First-principles data

Pd8AlSb2 (palladium aluminum antimonide) [Immm]; r2SCAN; mean interband ε2 from 800 to 2500 nm 39